Calculated properties

Formula & Symmetry & Functional & Atomic volume [Å³ per atom] \\
\hline
SrGe$_2$Br$_6$ & C2/m, #12 & rVV10 & 32.2 \\